Calculated properties

When a tin substitutional on selenium (SnSe) in 3R-indium monoselenide (Wyckoff 3a site, 3-fold coordinated by In, mean neighbour distance 2.65 Å) is calculated with G0W0@r²SCAN + r²SCAN+rVV10 relaxation energies (remark: a charge may not be stable; not converged with the cell's size; not checked against measurements), the ε(2−/−) − Ev is 1.31 eV.